ArSe2 (No. 148) | r2SCAN+rVV10 | net moment 0.00 μB per atom
Zn2V (No. 191), j: 0.32, double counting: fixed, bands: pbesol, kelvin: 600 | PBEsol+DMFT at 600 K with J = 0.32 eV and a fixed double counting, paramagnetic | paramagnet's gap by DMFT 0.0 eV | mass enhancement by DMFT 1.47 | electronic heat capacity coefficient γ by DMFT, per formula unit 9.3 mJ/(mol K²) | paramagnet's largest lasting local moment along one axis by DMFT 0.58 μB | largest instantaneous local moment along one axis by DMFT 1.89 μB
MnSiN2 (No. 122) | HSE | calculated least direct gap 3.82 eV
Al8IrRh7 (No. 123), (201) slab | r²SCAN | surface energy 2.24 J/m²